First-principles data

Pt2 W1 (Immm, orthorhombic), -2.25% [100] uniaxial strain | EAM (force field) (remark: without LO-TO splitting) | top optical phonon 135 cm-1
Hf1 In4 Sc3 (I4/mmm, tetragonal) | SevenNet-l3i5 (machine-learned potential) | elastic constant C44 33.63 GPa | Poisson's ratio (Hill average) 0.338 | longitudinal speed of sound in a polycrystal 3.973 km/s | transverse speed of sound in a polycrystal 1.964 km/s | elastic Debye temperature 233.0 K